{"formula": "MoTe0.727S1.273", "sg": "R3m, No. 160", "case": "randomly mixed alloy", "xc": "r2SCAN+rVV10", "formation energy [eV per atom]": -0.71}
{"formula": "MgGa2GeN4", "sg": "I-42m, No. 121", "case": "nitrogen-site oxygen, defect formation energy minimized over growth conditions", "xc": "r2SCAN with HSE06 band edges", "formation energy with Fermi level at valence band top (charge +1) [eV]": -0.42, "formation energy with Fermi level at valence band top (charge 0) [eV]": 2.98, "formation energy with Fermi level at valence band top (charge -1) [eV]": 7.18}
{"formula": "CaLa3Au2 intermetallic", "sg": "Pmc21, No. 26", "case": "(010) slab, top layer Ca, then Au", "xc": "r2SCAN", "tensile surface stress averaged over directions [N/m]": 0.5}
{"formula": "m-zirconium oxide", "case": "vacancy on the oxygen sublattice complexed with zirconium-site titanium", "xc": "HSE06", "net spin moment (charge +3) [μB]": 1, "net spin moment (charge +2) [μB]": 0, "net spin moment (charge +1) [μB]": 1, "net spin moment (charge 0) [μB]": 2, "net spin moment (charge -1) [μB]": 1}